Computed values

compound & system & functional & remark & ΔG⦵ at 25 °C [kJ mol⁻¹] \\
\hline
aqueous conversion of [V(C2H6O7P2)(H2O)4]⁺ (octahedral, triplet, ligand bound by 2 phosphoryl O, protonated at alcohol O and phosphoryl O ×2) to [V(C2H6O7P2)(H2O)5]⁺ (octahedral, triplet, ligand bound by 1 phosphoryl O, protonated at alcohol O and phosphoryl O ×2) & balanced by liquid water; ligand, in any protonation state: 1-hydroxyethane-1,1-diphosphonate & r²SCAN-D4/SMD//B3LYP-D4 with no outer waters & not checked against measurements & 20.3 \\
aqueous conversion of [Ce(C5H7O2)(OH)(H2O)6]²⁺ (tricapped trigonal prismatic, singlet, ligand bound by 2 carbonyl O) to [Ce(C5H7O2)(OH)(H2O)4]²⁺ (capped trigonal prismatic, singlet, ligand bound by 2 carbonyl O) & balanced by liquid water; ligand, in any protonation state: acetylacetonate & LC-ωPBE-D3(BJ)/SMD//B3LYP-D4 with no outer waters & not checked against measurements & -18.3 \\
the aqueous conversion of [MoO(C6H4O2)(OH)(H2O)] (distorted trigonal bipyramidal, doublet, ligand bound by 2 phenolic O) to [MoO(C6H4O2)(OH)(H2O)2] (octahedral, doublet, ligand bound by 2 phenolic O) & balanced by liquid water; ligand, in any protonation state: catecholate & r²SCAN-D4/SMD//B3LYP-D4 with no outer waters & not checked against measurements & 3.1 \\
the aqueous conversion of [Ce(C6H4O2)2(H2O)4]⁻ (square antiprismatic, doublet, ligand bound by 4 phenolic O) to [Ce(C6H4O2)2(H2O)4]⁻ (dodecahedral, doublet, ligand bound by 4 phenolic O) & ligand, in any protonation state: catecholate & ωB97M-V/SMD//B3LYP-D4 with 12 explicit outer waters and a learned potential's vibrations & not checked against measurements; unsure by about 10 kJ/mol & 18.0 \\
aqueous conversion of [Mn(H2PO4)2(H2O)4] (octahedral, sextet, ligand bound by 2 phosphoryl O, protonated at phosphoryl O ×4) to [Mn(H2PO4)2(H2O)3] (trigonal bipyramidal, sextet, ligand bound by 2 phosphoryl O, protonated at phosphoryl O ×4) & balanced by liquid water; ligand, in any protonation state: phosphate & PBE0-D3(BJ)/SMD//B3LYP-D4 with no outer waters & not checked against measurements & 11.7 \\
the aqueous conversion of [Sr(C10H12N2O8)(H2O)3]²⁻ (tricapped trigonal prismatic, singlet, ligand bound by 2 amine N and 4 carboxyl O) to [Sr(C10H12N2O8)(H2O)]²⁻ (pentagonal bipyramidal, singlet, ligand bound by 2 amine N and 4 carboxyl O) & balanced by liquid water; ligand, in any protonation state: ethylenediaminetetraacetate & ωB97M-V/SMD//B3LYP-D4 with no outer waters & not checked against measurements & -14.4 \\
aqueous conversion of [La(H2PO4)2(H2O)6]⁺ (square antiprismatic, singlet, ligand bound by 2 phosphoryl O, protonated at phosphoryl O ×4) to [La(H2PO4)2(H2O)6]⁺ (capped square antiprismatic, singlet, ligand bound by 3 phosphoryl O, protonated at phosphoryl O ×4) & ligand, in any protonation state: phosphate & ωB97M-V/SMD//B3LYP-D4 with 12 explicit outer waters and a learned potential's vibrations & not checked against measurements; unsure by about 10 kJ/mol & 34.0 \\
the aqueous conversion of [Zr(C2H3O2)(OH)(H2O)5]²⁺ (dodecahedral, singlet, ligand bound by 2 carboxyl O) to [Zr(C2H3O2)(OH)(H2O)4]²⁺ (pentagonal bipyramidal, singlet, ligand bound by 2 carboxyl O) & balanced by liquid water; ligand, in any protonation state: acetate & r²SCAN-D4/SMD//B3LYP-D4 with no outer waters & not checked against measurements & 1.7 \\
aqueous conversion of [CeF3(H2O)4] (distorted pentagonal bipyramidal, doublet) to [CeF3(H2O)3] (octahedral, doublet) & stoichiometry completed with H₂O(l) & PBE0-D3(BJ)/SMD//B3LYP-D4 with no outer waters & not checked against measurements & -8.4 \\
the aqueous conversion of [Ce(C5HF6O2)(H2O)6]²⁺ (square antiprismatic, doublet, ligand bound by 2 carbonyl O) to [Ce(C5HF6O2)(H2O)5]²⁺ (pentagonal bipyramidal, doublet, ligand bound by 2 carbonyl O) & balanced by liquid water; ligand, in any protonation state: hexafluoroacetylacetonate & ωB97M-V/SMD//B3LYP-D4 with no outer waters & not checked against measurements & 13.4 \\
the aqueous conversion of [Sn(C3H3O4)(H2O)3]⁺ (distorted seesaw, singlet, ligand bound by 1 carboxyl O, protonated at carboxyl O) to [Sn(C3H3O4)(H2O)2]⁺ (seesaw, singlet, ligand bound by 2 carboxyl O, protonated at carboxyl O) & balanced by liquid water; ligand, in any protonation state: malonate & ωB97M-V/SMD//B3LYP-D4 with no outer waters & not checked against measurements & 5.5 \\
aqueous conversion of [Zr(C5H7O2)2(OH)2] (distorted octahedral, singlet, ligand bound by 4 carbonyl O) to [Zr(C5H7O2)2(OH)2(H2O)] (pentagonal bipyramidal, singlet, ligand bound by 4 carbonyl O) & balanced by liquid water; ligand, in any protonation state: acetylacetonate & LC-ωPBE-D3(BJ)/SMD//B3LYP-D4 with no outer waters & not checked against measurements & 20.5 \\
aqueous conversion of [Sn(C6H6O7)(H2O)] (distorted seesaw, singlet, ligand bound by 1 alcohol OH and 2 carboxyl O, protonated at carboxyl O and coordinated alcohol O) to [Sn(C6H6O7)] (trigonal pyramidal, singlet, ligand bound by 1 alcohol OH and 2 carboxyl O, protonated at carboxyl O and coordinated alcohol O) & balanced by liquid water; ligand, in any protonation state: citrate & ωB97M-V/SMD//B3LYP-D4 with no outer waters & not checked against measurements & 4.1 \\
aqueous conversion of [Cu(C6H12NO4)(H2O)2]⁺ (octahedral, doublet, ligand bound by 2 alcohol OH, 1 amine N and 1 carboxyl O, protonated at coordinated alcohol O ×2) to [Cu(C6H12NO4)(H2O)3]⁺ (octahedral, doublet, ligand bound by 1 alcohol OH, 1 amine N and 1 carboxyl O, protonated at alcohol O and coordinated alcohol O) & balanced by liquid water; ligand, in any protonation state: bicinate & ωB97M-V/SMD//B3LYP-D4 with 12 explicit outer waters and a learned potential's vibrations & not checked against measurements; unsure by about 10 kJ/mol & 12.0 \\
aqueous conversion of [Ge(C6H4O2)(H2O)] (trigonal pyramidal, singlet, ligand bound by 2 phenolic O) to [Ge(C6H4O2)(H2O)2] (seesaw, singlet, ligand bound by 2 phenolic O) & balanced by liquid water; ligand, in any protonation state: catecholate & ωB97M-V/SMD//B3LYP-D4 with no outer waters & not checked against measurements & 9.7 \\
aqueous conversion of [WO2(C6H5O3)(OH)2]⁻ (distorted octahedral, singlet, ligand bound by 1 carbonyl O and 1 phenolic O) to [WO3(C6H5O3)]⁻ (trigonal bipyramidal, singlet, ligand bound by 1 carbonyl O and 1 phenolic O) & balanced by liquid water; ligand, in any protonation state: maltolate & PBE0-D3(BJ)/SMD//B3LYP-D4 with no outer waters & not checked against measurements & -0.5 \\